{"formula": "Lu(IO₃)(SO₄)", "sg": "No. 2", "xc": "r²SCAN+rVV10", "ρ_calc [g/cm3]": 5.23, "atomisation energy per atom [eV atom⁻¹]": 4.66}
{"formula": "Si₄As₂O₁₁", "sg": "No. 156", "xc": "r²SCAN+rVV10", "ρ_calc [g/cm3]": 2.72, "E_hull (compound itself excluded from the hull) [meV/atom]": 67, "atomisation energy per atom [eV atom⁻¹]": 5.81}